DFT results

* rhombohedral B2AsBi (#160), in the B2AsSb lattice: PET-MAD-S 1.6 (machine-learned potential) bulk modulus 142 GPa
* cubic VIn4 (#229): MACE-MPA-0 (machine-learned potential) bulk modulus 54 GPa
* tetragonal LaPt4Al2 (#139): MACE-MPA-0 (machine-learned potential) bulk modulus 138 GPa
* hexagonal NdRh6Ge4 (#187): SevenNet-0 (machine-learned potential) bulk modulus 168 GPa
* tetragonal NaCd2GaO4 (#121): GGA-PBEsol bulk modulus 82 GPa
* rhombohedral KBiSTe (#160): LDA bulk modulus 38 GPa
* tetragonal BaPbRhGe2 (#107): HSE bulk modulus 76 GPa
* monoclinic Ga2Al2NSb3 (#5): MACE-MPA-0 (machine-learned potential) bulk modulus 66 GPa